First-principles data

α-cristobalite SiO₂(101) surface with 4.9 single silanol groups per nm², band of the O-H stretch of weakly hydrogen-bonded OH bonded to Si (2 modes per cell) at the reacting site after the step O-SiMe3* + HfCl4 → O-HfCl3* + SiMe3Cl (earlier: SiMe3(NMe2) binds at O-H and loses NMe2 as HNMe2), computational cell 1.6 nm² in area
functional: rev-vdW-DF2
remark: the product may have lower forms
mean length of the stretching bonds: 0.974 Å